First-principles data

orthorhombic thallium magnesium aluminum fluoride TlMgAlF6 (Imma) by GGA-PBE → theoretical smallest direct gap 5.57 eV
cubic ZrCoNi4 intermetallic (F-43m) by r²SCAN → formation energy per atom -0.3 eV/atom
Li3Mn2Fe3O8 (P-42m) by r²SCAN → volume per atom 9 Å3/atom
rhombohedral MnBO3 (R-3) by r2SCAN+U → highest magnetic moment on any atom 4.21 Bohr magnetons, volume magnetization μ0M 1.02 T, lowest energy among non-FM spin configurations, referenced to FM 26 meV per magnetic atom
tetragonal lanthanum manganese boride LaMn4B4 (P4_2/n) by GGA-PBE → mass per unit volume 6.60 g/cm^3, energy relative to competing phases 49 meV atom⁻¹, E_coh 5.37 eV/atom, density of states at the Fermi level 0.55 per eV per atom
La2Hf4O11 (C2) by r²SCAN → volume per atom 13 Å3/atom
orthorhombic sodium palladium carbide Na2PdC2 (Fddd) by r2SCAN+rVV10 → volume per atom 18 Å3/atom
tetragonal ordered K1.25Na0.75S (P-42m) by HSEsol → theoretical band gap Eg 3.4 eV